Task: estimate the rev-vdW-DF2 on r²SCAN+rVV10 geometries result for one Pb atom on free-standing monolayer 1H-WSe2 with two neighbouring Se vacancies in the upper face (remark: not checked against measurements).
Answer: barrier to pass through the sheet from where it lands (from above) 5.73 eV and barrier to pass through the sheet from where it lands (from below) 3.67 eV